DFT results

rutile (TiO$_2$), +2.4% biaxial strain in the (100) plane by PET-OMAD-S (machine-learned potential) → total energy per atom referenced to zero strain 11.57 meV per atom, mean biaxial stress (tension positive) 7.732 GPa
Ta2NbC3 in Immm, -1.2% uniaxial strain along [100] by MACE-MPA-0 (machine-learned potential) → total energy per atom referenced to zero strain 2.537 meV per atom, uniaxial stress (+ tensile, − compressive) -6.035 GPa
monoclinic Cd$_5$HgSe$_3$Te$_3$ in Cm, +0.5% uniaxial strain along [100] by LDA → total energy per atom referenced to zero strain 0.079 meV per atom, uniaxial stress (+ tensile, − compressive) 0.187 GPa
tetragonal ordered Zr$_{0.5}$Ti$_{0.5}$O$_2$ in I$\bar{4}$m2, +1.5% biaxial strain in the (001) plane by rigid-ion Morse (force field) → total energy per atom referenced to zero strain 7.167 meV per atom, mean biaxial stress (tension positive) 5.823 GPa
rhombohedral ordered ZnS$_{0.5}$Te$_{0.5}$ in R3m, +1.5% uniaxial strain along [0001] by PBEsol → total energy per atom referenced to zero strain 1.603 meV per atom, uniaxial stress (+ tensile, − compressive) 1.422 GPa
monoclinic Pd$_2$Ni$_2$SiGe$_3$ in Pm, -3% biaxial strain in the (001) plane by SevenNet-0 (machine-learned potential) → total energy per atom referenced to zero strain 9.781 meV per atom, mean biaxial stress (tension positive) -3.515 GPa
cubic Li-Ag-Bi compound Li$_2$AgBi in F$\bar{4}$3m, +0.5% uniaxial strain along [001] by PET-OMat-S (machine-learned potential) → total energy per atom referenced to zero strain 0.007 meV per atom, uniaxial stress (+ tensile, − compressive) 0.016 GPa
monoclinic B$_8$N$_7$P in Pm, -0.8% uniaxial strain along [010] by PET-MAD-S 1.6 (machine-learned potential) → total energy per atom referenced to zero strain 0.873 meV per atom, uniaxial stress (+ tensile, − compressive) -5.518 GPa
monoclinic niobium oxide (NbO$_2$) in C2/m, +1.5% biaxial strain in the (001) plane by PET-OMAD-S (machine-learned potential) → total energy per atom referenced to zero strain 14.29 meV per atom, mean biaxial stress (tension positive) 5.949 GPa
rhombohedral indium gallium oxide (InGaO$_3$) in R32, +1.5% shear strain between [0001] and [1-100] by MACE-MPA-0+D3(BJ) (machine-learned potential) → total energy per atom referenced to zero strain 0.555 meV per atom, stress in shear 1.040 GPa
trigonal ordered Sn$_{0.2}$Si$_{0.8}$C in P3m1, +2% uniaxial strain along [0001] by PBEsol → total energy per atom referenced to zero strain 6.499 meV per atom, uniaxial stress (+ tensile, − compressive) 9.126 GPa
monoclinic Ag-Cu-Sn compound Ag$_3$Cu$_3$Sn$_2$ in Pm, +2% uniaxial strain along [100] by PET-OMAD-S (machine-learned potential) → total energy per atom referenced to zero strain 1.112 meV per atom, uniaxial stress (+ tensile, − compressive) 1.097 GPa
orthorhombic potassium bismuth hafnium oxide (KBiHf$_2$O$_6$) in Amm2, +2.4% biaxial strain in the (001) plane, other dimensions held by PBE (remark: doubtful) → total energy per atom referenced to zero strain 16.86 meV per atom
monoclinic magnesium zinc oxide (MgZn$_5$O$_6$) in Cm, -2.25% biaxial strain in the (001) plane, other dimensions held by PBE (remark: doubtful) → total energy per atom referenced to zero strain 11.91 meV per atom
monoclinic ordered Hf$_{0.5}$Zr$_{0.5}$O$_2$ in Pc, -3% biaxial strain in the (001) plane by PBEsol → total energy per atom referenced to zero strain 31.73 meV per atom, mean biaxial stress (tension positive) -15.52 GPa
monoclinic Hf-Ag-Cu compound Hf$_4$AgCu in C2/m, -3% uniaxial strain along [001], other dimensions held by PBEsol (remark: doubtful) → total energy per atom referenced to zero strain 11.32 meV per atom
monoclinic ordered PdGe$_{0.5}$Si$_{0.5}$ in P2$_1$, +1.2% biaxial strain in the (001) plane by PET-OMat-S (machine-learned potential) → total energy per atom referenced to zero strain 1.207 meV per atom, mean biaxial stress (tension positive) 1.106 GPa
tetragonal zinc chromium oxide (ZnCr$_2$O$_4$) in I4$_1$/amd, +1.5% biaxial strain in the (001) plane by rigid-ion Morse (force field) (remark: doubtful) → total energy per atom referenced to zero strain 3.517 meV per atom, mean biaxial stress (tension positive) 3.546 GPa
hexagonal ordered MoS$_{1.5}$Te$_{0.5}$ in P$\bar{6}$m2, +1% biaxial strain in the (0001) plane by PBE+D3(BJ) → total energy per atom referenced to zero strain 2.503 meV per atom, mean biaxial stress (tension positive) 2.345 GPa
Mn2SbPb in P-6m2, +2% biaxial strain in the (0001) plane, other dimensions held by PBE (remark: doubtful) → total energy per atom referenced to zero strain 5.795 meV per atom
trigonal SnPb$_2$Si$_3$Ge$_6$ in P31m, -2.4% biaxial strain in the (0001) plane by PBEsol (remark: doubtful) → total energy per atom referenced to zero strain 13.21 meV per atom
orthorhombic HgZn$_3$Se$_2$Te$_2$ in Pmm2, +1.5% uniaxial strain along [100] by r2SCAN → total energy per atom referenced to zero strain 1.035 meV per atom, uniaxial stress (+ tensile, − compressive) 0.934 GPa
tetragonal Fe-Co-Pt compound Fe$_4$CoPt$_5$ in P4/mmm, -1.5% uniaxial strain along [100] by PBEsol (remark: doubtful) → total energy per atom referenced to zero strain 3.870 meV per atom
Na2Hf3Cl8 in R3m, +3% biaxial strain in the (11-20) plane by MACE-MPA-0 (machine-learned potential) → total energy per atom referenced to zero strain 7.256 meV per atom, mean biaxial stress (tension positive) 1.472 GPa